DFT results

r²SCAN predicts that an O atom (bonded to 2 Ga and 1 Zn; to 3 Ga and 1 Zn without the defect; 2.83 Å from the defect) at interstitial H (charge -1; as a hydroxyl; nearest metals Zn at 2.3 Å, Ga at 2.4 Å, Ga at 2.5 Å, Ga at 2.7 Å and Ga at 2.8 Å) in amorphous Ga-Zn mixed oxide with a molar Ga-to-Zn ratio of 2:1 (remark: not checked against measurements; a learned potential made the glass; metals trap two of the electrons; includes a lasting rearrangement of the glass; without the cell's charged background, about 0.2 eV higher per unit of positive charge; with the core hole its sign may differ) has an initial-state O 1s binding energy relative to the average for oxygen in the defect-free film of -0.61 eV and a defect-induced initial-state shift in the O 1s binding energy of the same atom of -0.63 eV.
r²SCAN gives an O atom (bonded to 4 In; 3.25 Å from the defect) at interstitial H (charge -1; as a hydroxyl; nearest metals In at 2.7 Å, In at 2.8 Å, In at 2.8 Å, In at 3.0 Å and In at 3.0 Å) in amorphous In-Ga-Zn oxide (In:Ga:Zn = 10:1:1) (remark: not checked against measurements; a learned potential made the glass; metals trap two of the electrons, and in HSE06 such forms are almost never as stable as charge +1; includes a lasting rearrangement of the glass; without the cell's charged background, about 0.2 eV higher per unit of positive charge; with the core hole its sign may differ) an initial-state O 1s binding energy relative to the average for oxygen in the defect-free film of 0.33 eV and a defect-induced initial-state shift in the O 1s binding energy of the same atom of 0.01 eV.
RPBE ΔSCF on r2SCAN+rVV10 geometries predicts that a C atom (in C2H6N; bonded to 3 H and N; one of 2 alike) of the adsorbed product of the step Ti(NMe2)4 → Ti(NMe2)3* + NMe2* on clean Co(0001) (1.19 nm⁻² coverage) (remark: its lab check passed, but had no case like this; the product may have lower forms) has a BE(C 1s) relative to the Fermi edge with single-line experimental calibration of 285.07 eV.
r2SCAN+rVV10 gives Si(OEt)4 adsorbed on bare wurtzite ZnO(10-10) (coverage 0.54 per nm², intact) a d_min(O_ads-Zn_surf) of 1.93 Å, a d_min(Si_ads-O_surf) of 1.70 Å, a largest Δd(Si-O) on adsorption of 0.219 Å, a largest Δd(C-O) on adsorption of 0.015 Å and a largest Δd(C-H) on adsorption of 0.011 Å.
rev-vdW-DF2//r2SCAN+rVV10 predicts that the ligand transfer F* + SiCl4 → Cl* + SiFCl3, which hands Cl to a top Hf atom (originally bonded to 6 F; already with 1 Cl in place of as many F) on HfF4(100) (1.52 nm² cell) (remark: not checked against measurements) has an adsorption energy of the reactant in the initial state, negative when bound of -0.38 eV, a reaction energy from the separated reactants to the separated products of 0.13 eV, an energy change from the separated reactants to the products as adsorbed, desorption not included of -0.20 eV and an energy of the desorbed gaseous product relative to its adsorbed state of 0.32 eV.
HISS gives cobalt substituting for lanthanum in hexagonal La2O3 [P-3m1, no. 164] (total magnetic moment 2 μB for q = -2 and 1 μB for q = -3) (remark: it has rearranged away from the named sites) a ΔQ (-2/-3) of 3.34 amu^½ Å and a largest shift in atomic position between the relaxed -2 and -3 charge states of 0.26 Å.
PBE0-D3(BJ) on r2SCAN+rVV10 geometries predicts that the reaction Si-C + CH3OH → Si-OCH3 + H-C of one molecule with one Si-C bond in amorphous hydrogenated silicon carbide (a-SiC:H) containing 42 at.% hydrogen (Si40C44H60 model) (at one 1.88 Å bond picked as typical, with the attacked Si bonded to 3 C and 1 Si, and the leaving C to 2 H and 2 Si at angles of 101°, 113° and 116° to the bond) (remark: the same calculation in r2SCAN+rVV10 missed its lab check on reaction energies; the glass is a bond-switching model) has an overall reaction energy from the free gas molecule and guest-free glass to the product (negative if downhill) of 0.36 eV.
HSE06 ΔSCF on r2SCAN geometries gives an O atom (neighbours Zn at 1.86 Å (which has 3 O), Zn at 1.95 Å (4 O), Zn at 2.14 Å (4 O), In at 2.17 Å (5 O); 2.46 Å from the defect) at an O vacancy (charge +2; the missing O was bonded to 1 In and 3 Zn; nearest metals Zn at 2.0 Å, Zn at 2.2 Å, Zn at 2.5 Å, In at 2.6 Å and In at 3.3 Å) in amorphous In-Zn oxide (In:Zn = 1:5) (remark: not checked against measurements; a learned potential made the glass; without the cell's charged background, about 0.2 eV higher per unit of positive charge) a XPS chemical shift ΔEb of the O 1s level relative to its mean in the defect-free film of 0.52 eV.
r2SCAN+rVV10 gives HfO2:Be (Pca2₁, 3.12% cation-site substitution, 1.56% of O sites vacant for charge balance) (epitaxially strained to the (001) plane of the polar phase at +2% biaxial strain, in its own lowest-energy orientation, single Hf31BeO63 SQS) an ECN of Be of 3.0, a mean bond distance of Be to its bonded neighbours of 1.578 Å, an ECN of Hf of 6.5, a mean bond distance of Hf to its bonded neighbours of 2.133 Å, an ECN of O of 3.2 and a mean bond distance of O to its bonded neighbours of 2.109 Å.
optB88-vdW on rev-vdW-DF2 geometries predicts that an ordered monolayer of the thiol C12H10S (R-SH → RS* + ½ H2, R = biphenyl-4-yl) on clean Rh(111) (grafting density 4.02 molecules/nm², 2 per simulation cell) (remark: not checked against measurements; noisy by about 0.05 eV) has a work function of the surface without the monolayer of 5.45 eV.
r²SCAN gives a Zn atom (bonded to 4 O; 3.99 Å from the defect) at an O vacancy holding one H (charge +1; as H on metal; the missing O was bonded to 2 In and 1 Zn; nearest metals Zn at 1.8 Å, In at 2.0 Å, In at 2.3 Å, In at 3.2 Å and Zn at 3.5 Å) in amorphous In-Zn mixed oxide with a molar In-to-Zn ratio of 1:2 (remark: such values missed their lab check; a learned potential made the glass) a ⁶⁷Zn quadrupole coupling constant (C_Q) of -22.9 MHz and an EFG tensor asymmetry of 0.86.
r²SCAN gives technetium substituting for titanium in rutile TiO2 (total magnetic moment 1 μB for q = +2 and 2 μB for q = +1) (remark: depends on the cell's size; the host also self-traps holes; from an extrapolated curve; such barriers missed their lab check, and real ones can be far lower) a hole capture barrier Eb (classical, CCD, initial charge state q = +1) of 0.02 eV.